Within PET-OMat-S (machine-learned potential), Cu2ThK2S4 [C2/m] (biaxially strained by +1.5% in the (100) plane) is found to have a volume of 24 Å^3/atom. ordered Sc0.5Al0.5N [P-4m2] (biaxially strained by -1% in the (110) plane) was studied in HSE06+BSE, where its binding energy E_bind of the lowest momentum-direct exciton equals 0.443 eV and its refractive index at 589 nm including excitonic effects equals 2.442. Within DFT-HSE06, AlInSc5N7 [R3m] is found to have a calculated energy band gap of 1.6 eV. Within SG4, Sn2CdZnP3As [P1] is found to have a calculated energy band gap of 0.3 eV. Within r²SCAN0, Zn5MgSe6 [P3m1] is found to have a calculated min. direct gap of 3.555 eV. Ba2SCl2 [P-3m1] was studied in optB88-vdW, where its Hill shear modulus equals 15.03 GPa, its Young's modulus (Voigt–Reuss–Hill average) equals 39.52 GPa, its C11 equals 55.28 GPa, its C12 equals 29.88 GPa and its C13 equals 27.86 GPa. RbLaPbF6 [P3] (on the lattice of CsLaPbF6) was studied in DFT-r2SCAN (remark: without LO-TO splitting), where its highest Γ-point phonon frequency equals 373 cm-1. Within DFT-HSE06, Nb5CN4 [P-6m2] is found to have a calculated energy band gap of 0.0 eV. CsLiHgF6 [P312] was studied in DFT-r2SCAN, where its volume equals 19 Å^3/atom. BaAgN2 [P4/mmm] was studied in DFT (LDA), where its calculated energy band gap equals 0.0 eV. Mo3TaSe7Te [P3m1] (under 4.5 GPa pressure) was studied in r²SCAN+D3(BJ) (remark: without LO-TO splitting), where its highest Γ-point phonon frequency equals 353 cm-1. Within AM05, SnMoW2C4 [P3m1] is found to have a volume of 13 Å^3/atom. Sc2AgAsSe2 [I-4m2] (ε_[100] = +3%, uniaxial) was studied in MACE-MPA-0 (machine-learned potential), where its energy relative to the unstrained structure equals 2.248 meV/atom and its uniaxial stress (tension positive) equals 0.809 GPa. AlGaSTeSe [P1] was studied in DFT-r2SCAN, where its mean Te–neighbor distance (3 nearest neighbors) equals 2.642 Å. Within DFT (LDA), AlIn4PAs4 [Imm2] is found to have a volume of 26 Å^3/atom. TeSe2 [C2] (-1.6% uniaxial strain along [010]) was studied in optPBE-vdW (remark: doubtful: it relaxed to a cell whose proportions differ from the given one's by over 8%), where its lowest ω_opt(Γ) (< 0 if imaginary) equals 98.28 cm-1.